With DFT-r2SCAN, we obtain for In2Ga2AsSb3 (R3m) (remark: without LO-TO splitting) a highest-frequency Γ mode without LO–TO splitting of 217 cm-1.
Calculations on BiGaO3 (Pcca) (+2.4% uniaxial strain along [001]) with DFT-r2SCAN (remark: without LO-TO splitting) yield a highest-frequency Γ mode without LO–TO splitting of 736 cm-1.
Calculations on ScTe (P63/mmc) (at 3 GPa) with DFT-r2SCAN (remark: without LO-TO splitting) yield a highest-frequency Γ mode without LO–TO splitting of 237 cm-1.
Calculations on AlMn (Pm-3m) ((110) biaxial strain, ε = -0.8%) with DFT-r2SCAN (remark: without LO-TO splitting) yield a highest-frequency Γ mode without LO–TO splitting of 321 cm-1.
With PET-OMat-S+D3(BJ) (machine-learned potential), we obtain for Zn3BeS3Se (R3m) (remark: without LO-TO splitting) a highest-frequency Γ mode without LO–TO splitting of 502 cm-1.
Calculations on TiAg2MgS4 (I-4) with DFT-PBEsol (remark: without LO-TO splitting) yield a highest-frequency Γ mode without LO–TO splitting of 405 cm-1.
Calculations on Ir5Ta3 (Amm2) (pressurized to 6 GPa) with DFT-r2SCAN (remark: without LO-TO splitting) yield a highest-frequency Γ mode without LO–TO splitting of 220 cm-1.
With PET-MAD-S 1.6 (machine-learned potential), we obtain for ordered Hg0.5Zn0.5Se (Cm) (pressurized to 2 GPa) (remark: without LO-TO splitting) a highest-frequency Γ mode without LO–TO splitting of 226 cm-1.
With DFT-r2SCAN, we obtain for InTl3Ba4As4 (Cm) (remark: without LO-TO splitting) a highest-frequency Γ mode without LO–TO splitting of 156 cm-1.
Calculations on Bi2BaSe4 (R-3m) with rVV10 (remark: without LO-TO splitting) yield a highest-frequency Γ mode without LO–TO splitting of 164 cm-1.
With DFT-HSE06, we obtain for TiSi (Cmcm) (remark: without LO-TO splitting) a highest-frequency Γ mode without LO–TO splitting of 467 cm-1.
With DFT-PBEsol, we obtain for Ru4CrTa3 (Im-3m) (constrained to the V3CrRu4 lattice) (remark: without LO-TO splitting) a highest-frequency Γ mode without LO–TO splitting of 314 cm-1.